* C₁₈H₁₂BeN₂O₂S₂ (Aea2): r2SCAN+rVV10 mean Bader atomic volume of nitrogen 13.6 Å^3, mean Bader atomic volume of hydrogen 6.5 Å^3, mean Bader atomic volume of beryllium 1.4 Å^3, mean Bader atomic volume of carbon 10.9 Å^3, mean Bader atomic volume of oxygen 15.7 Å^3, mean Bader atomic volume of sulfur 25.6 Å^3